Calculated properties

simple cubic As by DFT (PBE) (remark: doubtful: the k-mesh, or the interpolation on it, may be too coarse) → isotropic shear modulus μ (Hill approximation) 40.69 GPa, VRH-averaged elastic modulus E 104.1 GPa, C11 175.6 GPa, C12 30.04 GPa [experiment: As (R-3m): Young's modulus 75.8 GPa]
CsBi2 (Fd-3m) by PET-OMAD-S (machine-learned potential) → isotropic shear modulus μ (Hill approximation) 13.80 GPa, VRH-averaged elastic modulus E 35.85 GPa, C11 50.19 GPa, C12 19.62 GPa, C44 12.88 GPa, polycrystalline Poisson's ratio ν (Hill average) 0.299
palladium cobalt nickel silicide PdCo2NiSi8 (C2/m) by GFN1-xTB (tight binding) → isotropic shear modulus μ (Hill approximation) 25.74 GPa, VRH-averaged elastic modulus E 72.36 GPa, polycrystalline Poisson's ratio ν (Hill average) 0.406, longitudinal wave speed cL in a polycrystal 5.825 km s⁻¹, polycrystalline transverse sound velocity 2.320 km s⁻¹, Debye temperature (elastic) 319.5 K
Pb2GeSi5 (Cm) by PET-OMat-S (machine-learned potential) → isotropic shear modulus μ (Hill approximation) 28.79 GPa, VRH-averaged elastic modulus E 74.04 GPa